Computed values

CaPuF6 (R-3m); r2SCAN+U; Bader volume averaged over Ca sites: 12.0 Å3; Bader volume averaged over Pu sites: 16.6 Å3; Bader volume averaged over F sites: 18.3 Å3
NiAgAs2 (P-3m1); r2SCAN meta-GGA; Bader volume averaged over Ni sites: 11.2 Å3; Bader volume averaged over Ag sites: 18.5 Å3; Bader volume averaged over As sites: 19.4 Å3
orthorhombic BaGdAgPo₃ (Cmcm); r2SCAN+rVV10; Bader volume averaged over Ba sites: 29.2 Å3; Bader volume averaged over Gd sites: 19.7 Å3; Bader volume averaged over Ag sites: 23.7 Å3; Bader volume averaged over Po sites: 44.7 Å3
cubic Mo₃Cr₃C (Fd-3m); r2SCAN meta-GGA; Bader volume averaged over Mo sites: 14.7 Å3; Bader volume averaged over Cr sites: 11.6 Å3; Bader volume averaged over C sites: 9.5 Å3
tetragonal HfTaSi (I4/mmm); r2SCAN meta-GGA; Bader volume averaged over Hf sites: 15.3 Å3; Bader volume averaged over Ta sites: 16.2 Å3; Bader volume averaged over Si sites: 21.6 Å3
KCaBO3 (C2/m); r2SCAN meta-GGA; Bader volume averaged over K sites: 18.0 Å3; Bader volume averaged over Ca sites: 14.0 Å3; Bader volume averaged over B sites: 1.8 Å3; Bader volume averaged over O sites: 17.7 Å3
cubic FeRuRhSi (F-43m); r2SCAN meta-GGA; Bader volume averaged over Fe sites: 9.3 Å3; Bader volume averaged over Ru sites: 15.5 Å3; Bader volume averaged over Rh sites: 15.4 Å3; Bader volume averaged over Si sites: 10.9 Å3
rhombohedral Sc₄Ir₃Pt (R-3m); r2SCAN meta-GGA; Bader volume averaged over Sc sites: 9.6 Å3; Bader volume averaged over Ir sites: 24.2 Å3; Bader volume averaged over Pt sites: 23.9 Å3
HgNiPaSe3 (P-1); r2SCAN+rVV10; Bader volume averaged over Hg sites: 38.1 Å3; Bader volume averaged over Ni sites: 13.4 Å3; Bader volume averaged over Pa sites: 19.8 Å3; Bader volume averaged over Se sites: 30.6 Å3
orthorhombic Cu₅AgAl₂ (Pbam); r2SCAN meta-GGA; Bader volume averaged over Cu sites: 13.8 Å3; Bader volume averaged over Ag sites: 17.9 Å3; Bader volume averaged over Al sites: 8.1 Å3
orthorhombic YNbO₂(SeO₃)₂ (Cmce); r2SCAN meta-GGA; Bader volume averaged over Y sites: 12.0 Å3; Bader volume averaged over Nb sites: 9.3 Å3; Bader volume averaged over Se sites: 14.6 Å3; Bader volume averaged over O sites: 14.0 Å3
hexagonal Na₆FeS₄ (P6₃mc); r2SCAN meta-GGA; Bader volume averaged over Na sites: 10.0 Å3; Bader volume averaged over Fe sites: 13.2 Å3; Bader volume averaged over S sites: 40.1 Å3
monoclinic Sr₂SnGeN (P2₁/m); r2SCAN+rVV10; Bader volume averaged over Sr sites: 19.9 Å3; Bader volume averaged over Sn sites: 41.5 Å3; Bader volume averaged over Ge sites: 24.3 Å3; Bader volume averaged over N sites: 19.6 Å3
Ba2Ir4In13 (Cmc21); r2SCAN meta-GGA; Bader volume averaged over Ba sites: 27.7 Å3; Bader volume averaged over Ir sites: 25.1 Å3; Bader volume averaged over In sites: 22.9 Å3
MgZn4Se5 (P3m1); r2SCAN meta-GGA; Bader volume averaged over Mg sites: 6.6 Å3; Bader volume averaged over Zn sites: 14.8 Å3; Bader volume averaged over Se sites: 33.8 Å3
triclinic C₁₁H₁₅N₅OS₂ (P-1); r2SCAN+rVV10; Bader volume averaged over C sites: 8.4 Å3; Bader volume averaged over H sites: 6.2 Å3; Bader volume averaged over O sites: 17.1 Å3; Bader volume averaged over N sites: 14.7 Å3; Bader volume averaged over S sites: 25.6 Å3
monoclinic Y₃Pd₂Cu₄ (C2/m); r2SCAN meta-GGA; Bader volume averaged over Y sites: 15.5 Å3; Bader volume averaged over Pd sites: 24.5 Å3; Bader volume averaged over Cu sites: 18.5 Å3
tetragonal ScTa₄Mn₅ (P4/mmm); r2SCAN meta-GGA; Bader volume averaged over Sc sites: 12.7 Å3; Bader volume averaged over Ta sites: 15.3 Å3; Bader volume averaged over Mn sites: 15.8 Å3
Ba4Sn3MoO12 (I4/mmm); r2SCAN+U; Bader volume averaged over Ba sites: 21.5 Å3; Bader volume averaged over Sn sites: 9.5 Å3; Bader volume averaged over Mo sites: 10.4 Å3; Bader volume averaged over O sites: 12.9 Å3
LaPt2CuGa2 (Cmmm); r2SCAN meta-GGA; Bader volume averaged over La sites: 21.1 Å3; Bader volume averaged over Pt sites: 22.4 Å3; Bader volume averaged over Cu sites: 13.7 Å3; Bader volume averaged over Ga sites: 13.4 Å3
orthorhombic La₃Al₂ (Immm); r2SCAN meta-GGA; Bader volume averaged over La sites: 27.4 Å3; Bader volume averaged over Al sites: 32.0 Å3
C19H11F3FeO4 (P-1); r2SCAN+rVV10; Bader volume averaged over Fe sites: 9.1 Å3; Bader volume averaged over H sites: 6.4 Å3; Bader volume averaged over C sites: 10.1 Å3; Bader volume averaged over O sites: 18.7 Å3; Bader volume averaged over F sites: 15.4 Å3
Ca3Cr2Si4O14 (C2/c); r2SCAN+U; Bader volume averaged over Ca sites: 12.2 Å3; Bader volume averaged over Cr sites: 7.8 Å3; Bader volume averaged over Si sites: 2.8 Å3; Bader volume averaged over O sites: 14.5 Å3
tetragonal La₂Ir₃CuSb₄ (P-4m2); r2SCAN meta-GGA; Bader volume averaged over La sites: 22.4 Å3; Bader volume averaged over Ir sites: 24.3 Å3; Bader volume averaged over Cu sites: 15.4 Å3; Bader volume averaged over Sb sites: 21.7 Å3